First-principles data

DFT-PBEsol predicts that TiCuSb(10-10) surface in No. 194 (film 7.8 angstroms in thickness) has an E_vac − EF of 4.32 eV.

CHGNet 0.3.0 (machine-learned potential) gives Cu3Ni in No. 221 a mixing energy relative to Ni and Cu in the Fm-3m structure of 13.98 meV per atom.

vdW-DF-cx gives the (010) surface of FeNiB in Ima2 (5.0 Å film) an electronic density of states near the Fermi level (within about 0.2 eV) of 0.879 states/eV per atom, a degree of spin polarisation around EF of -56.20 % and a maximum spin magnetic moment on a single atom of 2.787 μB.

DFT (LDA) predicts that vanadium incorporated on the titanium sublattice (site 1 of 2) in BaSr2Ti3O9 in No. 164 (on 1 of 9 sublattice sites) has a calculated max. energy gap near EF of 1.384 eV and a calculated energy separation between the highest filled and lowest empty states of 0.000 eV.

DFT-PBEsol gives lanthanum nickel borocarbide(100) surface in No. 139 (film 7.5 angstroms in thickness) an E_surf of 1.91 J/m^2.

DFT-r2SCAN gives a (11-20) slab of rubidium hexafluoroarsenate(V) in No. 148 (film 3.8 angstroms in thickness) an ionization potential of 9.69 eV.

HSE06@PBE predicts that BaSrF4(100) surface in No. 129 (film 8.4 angstroms in thickness) has an electron affinity χ of 0.78 eV.

RPBE predicts that a neutral missing indium atom (site 1 of 2) in In2GaSb3 in No. 156 (24-site supercell) (remark: doubtful) has an electronic density of states near the Fermi level (within about 0.4 eV) of 0.338 states/eV per atom.

Measurements on undoped InGaZnO4 (R-3m) find a band gap of 3.5 eV (single crystal). DFT-PBEsol predicts that a neutral lithium interstitial defect in indium gallium zinc oxide in No. 160 (28-site supercell) has a calculated max. energy gap near EF of 1.146 eV and a calculated energy separation between the highest filled and lowest empty states of 0.000 eV.

DFT-PBE predicts that InGaAlBSb4(010) surface in No. 8 (film 4.3 angstroms in thickness) has an E_surf of 0.26 J/m^2.

PET-OMat-S (machine-learned potential) predicts that MnP-type palladium monosilicide(100) surface in No. 62 (film 8.4 angstroms in thickness) has an E_surf of 1.38 J/m^2.

DFT-PBEsol predicts that a neutral osmium-on-selenium antisite defect in osmium diselenide in No. 205 (24-atom simulation cell, Os-rich chemical potentials) has a defect formation enthalpy ΔHf of 3.38 eV.

DFT-PBEsol predicts that aluminum incorporated on the indium sublattice in alpha-copper indium selenide (on 1 of 8 sublattice sites) has a unit cell dimension a of 5.746 Å, a length of lattice vector c of 11.52 Å, a doped-site bond distance d_avg, averaged over the 4 nearest neighbours of 2.438 Å and a relative variation of the volume per atom of -1.437 %.

B3LYP gives selenium monosulfide in No. 3 a calculated band gap of 2.13 eV.

DFT-r2SCAN predicts that TiTaSiGe(100) surface in No. 59 (film 7.2 angstroms in thickness) (remark: doubtful: it includes the strain energy of another functional's geometry) has an E_surf of 1.86 J/m^2.

SevenNet-l3i5 (machine-learned potential) predicts that TaNb3O8 in No. 65 has a softest optical mode frequency at q = 0 (negative if unstable) of 63.15 1/cm.